HSE06 predicts that the Bi(P) defect in ordered In0.5Al0.5P (space group P-4m2, No. 115) (remark: not converged with the cell's size) has a full width at half maximum of the emission band at 300 K for electron capture at charge +1 of 0.28 eV.

HSE06 on r2SCAN+rVV10 geometries predicts that zinc-blende-type AlN alloyed with Mg and Ge at cation fractions of 12.5% and 12.5%, respectively (stress-free, one quasi-random Al36Mg6Ge6N48 cell) (remark: not checked against measurements) has a valence-band-edge shift from the wurtzite phase, referenced to the anions of -0.21 eV and a CBO with respect to the wurtzite phase (anion-aligned, positive if higher than in wurtzite) of -0.23 eV.

transition-state theory on HSE06-D3(BJ)//r2SCAN+rVV10 predicts that the reaction O-Ni(acac)* + H2S → O-Ni(SH)* + Hacac (co-reactant's ligand exchange; following O-H* + Ni(acac)2 → O-Ni(acac)* + Hacac; the grafted Ni is bonded to one O and one OH of the surface) on hydroxylated (101) surface of α-cristobalite SiO2, 4.9 OH nm⁻², all single silanols (1.63 nm² cell) (remark: r2SCAN+rVV10 missed its lab check on barriers; the products lie above the transition state) has a decadic logarithm of the rate per available site in 1/s, from the gas phase over the barrier, at 1 Torr and 100 °C of 4.1, a decadic logarithm of the rate per available site in 1/s, from the gas phase over the barrier, at 1 Torr and 200 °C of 3.6, a decadic logarithm of the rate per available site in 1/s, from the gas phase over the barrier, at 1 Torr and 300 °C of 3.4, a decadic logarithm of the rate per available site in 1/s, from the gas phase over the barrier, at 1 Torr and 400 °C of 3.2, a log10 k (s⁻¹) for barrier crossing from the adsorbed state, 100 °C of 8.4 and a log10 k (s⁻¹) for barrier crossing from the adsorbed state, 200 °C of 9.2.

ωB97M-V//ωB97X-D3(BJ) gives gaseous LaCl3(thf) (name: trichloro(tetrahydrofuran)lanthanum) (remark: not checked against measurements) an ionisation energy (vertical) of 10.65 eV, an AIE of 9.48 eV, an EA (adiabatic) of 0.47 eV and a negative-ion vertical detachment energy of 0.99 eV.